DFT results

formula, system, method, remark, desorption energy of the gaseous product [eV]
OH-Si(111) (every atop Si site bearing one OH), "etch step (*Si)3Si(OH) + H2O(g) + H2O(g) → (*Si)2Si(OH)2 + *SiH + H2O(g) (H2O breaking the Si-Si back bond, with a second H2O as the proton's relay), 1.15 nm² cell", HSE06-D3(BJ)//r2SCAN+rVV10 with a ωB97M-V cluster correction, not checked against measurements; a better way to the gas may need less, 0.73
"NH2/NH-terminated β-Si3N4(10-10) (4.5 NH2/nm², 4.5 NH/nm²)", "etch step (*N)3Si(OH) + H2O(g) + H2O(g) → (*N)2Si(OH)2 + *NH + H2O(g) (H2O breaking the Si-N back bond, with a second H2O as the proton's relay), 1.32 nm² cell", r2SCAN+rVV10, not checked against measurements; a better way to the gas may need less, 0.36
H-terminated Ge(111) (one H per surface Ge atom), "etch step (*Ge)3GeH + Br(g) → (*Ge)3Ge• + HBr(g) (Br• taking H), 1.25 nm² cell", rev-vdW-DF2//r2SCAN+rVV10, not checked against measurements, 0.28
α-cristobalite SiO2(101) with a single-silanol density of 4.9 nm⁻², "reaction Zn-O-H* + AlMe3 → Zn-O-AlMe2* + CH4 (next cycle's ligand exchange; following O-H* + ZnMe2 → O-ZnMe* + CH4 and then O-ZnMe* + H2O → O-Zn(OH)* + CH4; the grafted Zn is bonded to one O and one OH of the surface), 1.63 nm² cell", HSE06-D3(BJ)//r2SCAN+rVV10, not checked against measurements; includes a rearrangement after desorption, -0.09
bare rutile SnO2(110), "etch step *Sn + *OH + HCl(g) → *Sn-Cl + H2O(g) (HCl turning OH into H2O; once the site has reacted with 1 HCl), 1.29 nm² cell", HSE06-D3(BJ)//r2SCAN+rVV10, not checked against measurements; a better way to the gas may need less; sensitive to the slab's thickness, 2.09